{"formula": "perovskite CsCaH3", "sg": "Pm-3m", "xc": "PET-OMat-S+D3(BJ) (machine-learned potential)", "aggregate compressional wave velocity VP [km/s]": 4.186, "transverse sound velocity vt of the polycrystalline aggregate [km/s]": 2.638, "Debye temperature from elastic constants [K]": 323.9}